| Crystal | Space group | Theory | Result |
|---|---|---|---|
| rhombohedral Ac₂HfP₂N₆ | R3̄m | r²SCAN shifted to the HSE06 gap | static refractive index n(0) 2.49; optical permittivity ε_opt 6.18; 589 nm refractive index 2.59; long-wavelength birefringence 0.084; Δn(589 nm) 0.086; Abbe value 20 |
| orthorhombic Y₂Ni₂Ag | Cmmm | r2SCAN meta-GGA | volume-normalized absorption cross section of a small nanosphere in water (400–700 nm) 20 μm²/μm³; volume-normalized absorption cross section of a small nanosphere in water (700–1350 nm) 5.9 μm²/μm³ |
| rhombohedral LaYAsSe | R3m | r²SCAN+rVV10 | V_zz at the As nucleus 1.08 ×10²¹ V/m²; asymmetry parameter of the electric field gradient at As 0.00; As quadrupolar coupling constant C_Q (absolute value) 8.13 MHz; highest ν_NQR(As) 4.07 MHz; V_zz at the Se nucleus -1.48 ×10²¹ V/m²; asymmetry parameter of the electric field gradient at Se 0.00 |
| triclinic C₁₂H₂₅NO₅ | P1 | r²SCAN+rVV10 | 2p-projected electron count per N site in the occupied bands 3.9; band center ε_2p − E_VBM of occupied N states -6.75 eV |